DFT results

r2SCAN meta-GGA gives an O atom (bonded to 4 In; 3.58 Å from the defect) at interstitial H (charge -1; as a hydroxyl; nearest metals Ga at 2.3 Å, In at 2.4 Å, Ga at 2.4 Å, Ga at 2.6 Å and In at 3.0 Å) in amorphous InGaZnO4 (remark: not checked against measurements; a learned potential made the glass; metals trap two of the electrons, and in HSE06 such forms are almost never as stable as charge +1; includes a lasting rearrangement of the glass; without the cell's charged background, about 0.2 eV higher per unit of positive charge; with the core hole its sign may differ) an initial-state O 1s binding-energy shift (relative to its element's mean in the defect-free film) of 0.51 eV and an initial-state O 1s binding-energy shift (relative to the same atom without the defect) of 0.09 eV.